compound & case & theory & remark & work function after adsorption [eV] \\
\hline
pristine Ir(111) & adsorbed product of the step WCl4* → WCl3* + Cl* (earlier: WCl5 dissociates at its bond to Cl), surface coverage 0.98 nm⁻² & r2SCAN on r2SCAN+rVV10 geometries & the product may have lower forms & 5.59 \\